DFT results

Task: estimate the DFT (r2SCAN) result for a pair made of substitutional Y on the Al site and substitutional O on the N site (YAl–ON) in wurtzite aluminum nitride in P63mc (-1 charge state, slightly distorted from Cs to C1 symmetry).
Answer: ⟨d(O–Al)⟩ over 2 Al neighbors of the defect O 1.767 Å and total spin magnetic moment 0 μ_B